Formula	Case	Theory	Remark	Most stable defect charge state with the Fermi energy at the amorphous InGaZn4O7 valence-band edge [e]	Defect charge state with the Fermi level at the conduction band edge of amorphous InGaZn4O7 [e]
O-site C near the a-Al2O3/a-InGaZn4O7 interface	1.9 Å into the amorphous InGaZn4O7 from interface 1	TASK	one site in one model; shallow levels aren't counted; includes a wider rearrangement of the stack	6	-2